Simulation summary

Within HSE06, monoclinic InGa3AlP5 (Cm) is found to have a cell length a of 20.40 Å, a lattice parameter b of 3.923 Å, a unit cell dimension c of 5.557 Å, a calculated density of 3.925 g/cm³, an avg. NN distance rNN of 2.381 Å and a cell angle beta (conventional cell) of 105.8 deg.
Within r2SCAN, Ge at the Si position (5-fold site) in tetragonal ThOsSi3 (I4mm) (16.7% Ge-doped) is found to have a cell length a of 4.264 Å, a unit cell dimension c of 10.01 Å, an avg. dopant–NN distance (5 neighbors) of 2.646 Å and an atomic volume change ΔΩ/Ω0 of 1.600 %.
tetragonal Al2BAs3 (I-4m2) was studied in r2SCAN, where its cell length a equals 3.776 Å and its unit cell dimension c equals 16.59 Å.
hexagonal Dy3PdIn5 (P-62m) was studied in PBEsol (remark: doubtful), where its cell length a equals 7.481 Å and its unit cell dimension c equals 4.415 Å.